DFT results

Calculations on Na2CaGeCl6 (R3) (pressurized to 2 GPa) with MACE-MPA-0 (machine-learned potential) yield a V/N of 24.9 Å³/atom.

Calculations on NiAl4Ga (P4/mmm) with DFT (LDA) (remark: without LO-TO splitting) yield a top zone-centre optical mode of 352 1/cm.

With DFT-PBEsol, we obtain for Rb2NaInF6 (I4/m) a V/N of 16.4 Å³/atom.

Calculations on Y3CdAl3Ge2 (P-62m) with DFT-r2SCAN yield a room-temperature resistivity of 66.7 micro-ohm cm.